## WMo in #166, constrained to the NbMo lattice
DFT-PBE results
density of states within about 0.2 eV of the Fermi level: 0.771 states/eV per atom

## IrPt3Si4 in #6
DFT-r2SCAN results
density of states within about 0.2 eV of the Fermi level: 0.226 states/eV per atom

## Ta2CSi in #166
optB86b-vdW results
density of states within about 0.2 eV of the Fermi level: 0.646 states/eV per atom
mean Fermi velocity: 5.241 10⁵ m/s

## ScInSiS in P3m1
RPBE results
remark: doubtful
density of states within about 0.2 eV of the Fermi level: 0.154 states/eV per atom

## Mn5Co4Ni in #123
DFT-PBEsol results
remark: doubtful
density of states within about 0.2 eV of the Fermi level: 0.853 states/eV per atom

## NiCu2Zn in #123, +1.6% uniaxial deformation along [110]
DFT-PBE results
density of states within about 0.2 eV of the Fermi level: 0.286 states/eV per atom
mean Fermi velocity: 6.351 10⁵ m/s
energy relative to the unstrained cell: 1.413 meV/atom
uniaxial stress, positive in tension: 2.587 GPa

## hcp lanthanum
DFT-PBEsol results
remark: doubtful
density of states within about 0.2 eV of the Fermi level: 1.825 states/eV per atom

## IrRhCu6 in #187
vdW-DF2 results
density of states within about 0.2 eV of the Fermi level: 0.803 states/eV per atom

## AuAlS2 in C2/m
DFT-PBE results
density of states within about 0.2 eV of the Fermi level: 0.135 states/eV per atom

## PtSb in #216
DFT-r2SCAN results
density of states within about 0.2 eV of the Fermi level: 0.665 states/eV per atom
mean Fermi velocity: 8.413 10⁵ m/s
energy relative to the P63/mmc structure: 263.1 meV/atom

## SrPbP in P-6m2
DFT-PBE results
density of states within about 0.2 eV of the Fermi level: 0.329 states/eV per atom
mean Fermi velocity: 6.610 10⁵ m/s

## Ni2CuSn in #38, [010]–[001] shear strain: +3.38%
DFT (LDA) results
density of states within about 0.2 eV of the Fermi level: 0.620 states/eV per atom

## Pt2Ru2GeSi3 in Pm
DFT-r2SCAN results
remark: doubtful
density of states within about 0.2 eV of the Fermi level: 0.071 states/eV per atom

## Hf4ZrN5 in I4/mmm, +2% biaxial strain in the (001) plane
DFT (LDA) results
density of states within about 0.2 eV of the Fermi level: 0.311 states/eV per atom
energy relative to the unstrained cell: 18.03 meV/atom
mean in-plane stress, positive in tension: 12.85 GPa

## Ru3Ir in #25, +1.5% equibiaxial strain in (010)
WC results
density of states within about 0.2 eV of the Fermi level: 0.835 states/eV per atom
mean Fermi velocity: 5.636 10⁵ m/s

## Be3AlPBi2 in #187, P = 4 GPa
WC results
density of states within about 0.2 eV of the Fermi level: 0.230 states/eV per atom

## ZrTiCu2 in #38, -0.8% equibiaxial strain in (100)
DFT-PBEsol results
density of states within about 0.2 eV of the Fermi level: 1.194 states/eV per atom
mean Fermi velocity: 1.872 10⁵ m/s
energy relative to the unstrained cell: 1.508 meV/atom
mean in-plane stress, positive in tension: -1.470 GPa

## ScHf2V in #25
DFT-r2SCAN results
density of states within about 0.2 eV of the Fermi level: 0.826 states/eV per atom
mean Fermi velocity: 2.800 10⁵ m/s
spin polarisation near the Fermi level: -14.43 %
largest spin moment on one atom: 2.288 μB

## MgIrAs2 in R3m, at 6 GPa
DFT (LDA) results
density of states within about 0.2 eV of the Fermi level: 0.503 states/eV per atom
mean Fermi velocity: 5.156 10⁵ m/s

## Zr2GaBi in #38, [001]–[010] shear strain: +3%
DFT (LDA) results
density of states within about 0.2 eV of the Fermi level: 0.357 states/eV per atom
mean Fermi velocity: 3.758 10⁵ m/s
energy relative to the unstrained cell: 1.783 meV/atom
shear stress: 0.926 GPa

## Ta3Sn in Pm-3n
DFT-PBEsol results
density of states within about 0.2 eV of the Fermi level: 1.213 states/eV per atom

## GaAlNSb in #156
DFT (LDA) results
density of states within about 0.2 eV of the Fermi level: 0.264 states/eV per atom

## SnTe (tin(II) telluride) in #225, constrained to the GeTe lattice
r²SCAN+rVV10 results
remark: doubtful
density of states within about 0.2 eV of the Fermi level: 0.138 states/eV per atom

## TaSi2C3 in #44, +1% equibiaxial strain in (001)
rev-vdW-DF2 results
density of states within about 0.2 eV of the Fermi level: 0.225 states/eV per atom
energy relative to the unstrained cell: 2.424 meV/atom
mean in-plane stress, positive in tension: 3.425 GPa